Calculated properties

Q: What does HSE06 hybrid DFT give for HfSi$_{5}$C$_{6}$ (R3, #146)?
A: The theoretical band gap E$_{g}$ is 2.22 eV.

Q: What does DFT-LDA give for MgLaPd$_{2}$Ga (I-4m2, #119)?
A: The enthalpy of formation is -0.72 eV per atom.

Q: What does PBEsol+U give for SrPbFeTaO$_{6}$ (F-43m, #216) (remark: not the ground state)?
A: The net magnetic moment μ is 0.50 μ_B/atom.

Q: What does DFT (PBEsol) give for Fe$_{2}$Ga$_{2}$Ge (P-3m1, #164) (remark: not the ground state)?
A: The lowest ω$_{opt}$(Γ) (< 0 if imaginary) is 115.5 1/cm.

Task: estimate the DFT-LDA result for Bi$_{2}$N (I4$_{1}$/amd, #141).
Answer: enthalpy of formation 0.55 eV per atom

Q: What does AM05 give for Y$_{10}$PN (P2/m, #10)?
A: The D(E) averaged from about 0.4 eV below to about 0.4 eV above E$_{F}$ is 1.194 states/eV per atom.

Q: What does r²SCAN+SOC give for InCdBiBr$_{6}$ (P312, #149)?
A: The hole effective mass m$_{h}$* harmonically averaged over directions is 0.670 mₑ.

Q: What does DFT (PBEsol) give for Ra$_{2}$SrCaBr$_{8}$ (C2/m, #12)?
A: The theoretical direct band gap is 4.205 eV.

Task: estimate the DFT (PBEsol) result for CaMgIn (P4/nmm, #129) (remark: without LO-TO splitting).
Answer: highest-frequency Γ mode without LO–TO splitting 238 1/cm

Q: What does HSE12s give for RuPt$_{2}$Zn (P4/mmm, #123)?
A: The average volume per atom is 14.2 A^3/atom.

Q: What does PET-OMAD-S (machine-learned potential) give for Mg4SnGeO8 (F-43m)?
A: The average volume per atom is 10.7 A^3/atom.

Q: What does r2SCAN meta-GGA give for η-Ti$_{3}$N$_{2}$ (remark: without LO-TO splitting)?
A: The highest-frequency Γ mode without LO–TO splitting is 545 1/cm.